First-principles data

We ran r²SCAN on the Ca$_2$H$_3$Cl(10-11) surface (P-3m1) and found that its surface energy is 0.46 J/m2.
We ran r²SCAN on the half-Heusler SnPtTi(331) surface (F-43m) (remark: may be polar) and found that its surface energy is 1.88 J/m2.
We ran r²SCAN on the bcc Fe(411) surface (Im-3m) and found that its surface energy is 2.58 J/m2. When Fe (Im-3m) is measured, the mean surface energy is 1.95 J/m².
We ran r²SCAN on the Ta$_3$Li$_2$N$_5$(102) surface (C2/m) and found that its surface energy is 1.25 J/m2.
We ran r²SCAN on the Ru$_5$WSi$_4$(10-11) surface (R-3m) and found that its surface energy is 1.61 J/m2.
We ran r²SCAN on the ordered Ta$_{0.5}$Nb$_{1.5}$Ni(111) surface (Fmm2) (no spin) and found that its surface energy is 2.72 J/m2.
When the ordered AgGaSe$_{1.5}$S$_{0.5}$(11-1) surface (C2) is calculated with r²SCAN, the surface energy is 0.38 J/m2.
We ran r2SCAN+rVV10 on the BeMgTe$_2$(110) surface (I-42d) and found that its surface energy is 0.49 J/m2.
We ran r²SCAN on the Y$_2$Se$_3$O$_{10}$(10-1) surface (C2/c) (remark: perhaps lowered by a distortion) and found that its surface energy is 0.43 J/m2.
When the (1-10) surface of K2Mn3O7 (P-1) is calculated with r²SCAN, the surface energy is 0.56 J/m2.
We ran r²SCAN on the (100) surface of Mo2N (I41/amd) and found that its surface energy is 2.02 J/m2.
When the SrLiAs(001) surface (Pnma) is calculated with r²SCAN, the surface energy is 0.74 J/m2.
We ran r2SCAN+rVV10 on the CsSb$_5$Te$_8$(100) surface (C2/m) and found that its surface energy is 0.30 J/m2.
We ran r2SCAN+rVV10 on the GeTe$_2$(101) surface (I-42d) and found that its surface energy is 0.33 J/m2.
We ran r2SCAN+D4 on the P(221) surface (C2/m) and found that its surface energy is 0.13 J/m2.
When the Nb$_5$Sr$_4$O$_{15}$(40-1) surface (C2/m) is calculated with r²SCAN, the surface energy is 1.19 J/m2.
We ran r2SCAN+rVV10 on the In$_3$LiAs$_2$S$_2$(113) surface (P-4m2) and found that its surface energy is 0.75 J/m2.
When the (11-1) surface of BaLaZnRuO6 (P1) is calculated with r²SCAN, the surface energy is 1.14 J/m2.
When the ReNbTa$_2$(210) surface (Fm-3m) is calculated with r²SCAN, the surface energy is 3.14 J/m2.
We ran r2SCAN+rVV10 on the palmierite-type V$_2$Sr$_3$O$_8$(01-18) surface and found that its surface energy is 0.98 J/m2.
When the ordered CdTe$_{0.2}$S$_{0.8}$(132) surface (I-4) is calculated with r2SCAN+rVV10, the surface energy is 0.52 J/m2.
When the WNiCa$_2$O$_6$(10-1) surface (P2$_1$/c) is calculated with r2SCAN+U, the surface energy is 1.23 J/m2.
When the (310) surface of Lu3Os4Si13 (Pm-3n) is calculated with r²SCAN, the surface energy is 1.58 J/m2.
We ran r²SCAN on the IrY$_3$O$_6$(11-23) surface (R-3) (remark: may be polar) and found that its surface energy is 1.48 J/m2.